DFT results

crystal; case; theory; remark; result
the reaction SiH3CH3* → CH3* + SiH3* on Si-terminated NbSi2(10-12) precovered with 3.9 N(CH3)2 per nm²; 1.53 nm² cell; rev-vdW-DF2; "this method missed its lab check on clean surfaces' barriers; the surface itself rearranges; the layer rearranges into a higher form than its reference, and a lower one may exist"; "Ea,rev (from separately adsorbed products) 2.17 eV; transition-state energy referenced to the vapour-phase reactant 1.75 eV"
HCOOH* → CHOH* + O* on Ru(0001) with 1.9 chd per nm²; 1.59 nm² cell, chd: 1,3-cyclohexadiene; rev-vdW-DF2; "this method missed its lab check on clean surfaces' barriers; an adsorbed state may be short-lived"; Ea,rev (from separately adsorbed products) 1.35 eV